According to BLYP, ZrAgGe [P4/nmm, no. 129] has a theoretical E_g of 0.00 eV.
At the WC level, Ta2WO8 [Cm] shows a theoretical E_g of 0.00 eV.
At the HSE06 level, Fe2PtAl3 [P4/mmm, no. 123] ([100] axis strained by +2%, remaining dimensions unchanged) shows a theoretical E_g of 0.00 eV.
At the HSE06 level, TiAl7 [Fm-3m, no. 225] (biaxially strained by +2% in the (001) plane) shows a theoretical E_g of 0.00 eV.
At the r2SCAN level, Li2AgAsI6 [R-3, no. 148] shows a theoretical E_g of 1.94 eV.
At the HSE06+D3 level, C2P2O6Te2 [C2/c, no. 15] (P = 6 GPa) shows a theoretical E_g of 2.47 eV.
According to B1WC, Ba6SnO8 [Fm-3m, no. 225] (in the unit cell of Sr6SnO8) has a theoretical E_g of 2.71 eV.
According to HSE12, Cs2FeBrF6 [I4/mmm, no. 139] ([110] axis strained by +2.4%, remaining dimensions unchanged) has a theoretical E_g of 3.74 eV.